First-principles data

Compound & Symmetry & Method & Remark & ni(600 K) [cm^-3] \\
\hline
AgCu(BF4)2 & P-3m1 & r2SCAN with spin–orbit coupling & The undoped crystal's own electrons and holes change the coefficient by 10 μV/K or more up to 10¹⁹ per cm³ at 600 K and up to 10²⁰ at 900 K, and the second set's often at heavier doping and lower temperature too. Those values, of which some even have their sign reversed, hang on the gap, and on giving electrons and holes the same relaxation time. r2SCAN usually makes a gap too narrow. HSE06 gives these bands a gap of 3.28 eV; The holes are so heavy that they may hop rather than move in bands, which the calculation assumes & 1.6e+16 \\